Calculated properties

Task: estimate the r2SCAN result for W on Ga's site with added H near the interface of amorphous HfO2 on amorphous InGaZnO4 (2.8 Å into the amorphous InGaZnO4 from interface 1) (remark: one site in one model; binding against interstitial H probably comes from the glass's unlike sites, not an attraction; includes a wider rearrangement of the stack; an unsure charge correction; not checked against measurements).
Answer: binding energy (positive if bound) relative to interstitial H 5.8 Å into the amorphous InGaZnO4 (Fermi level at mid-gap of amorphous InGaZnO4) 0.41 eV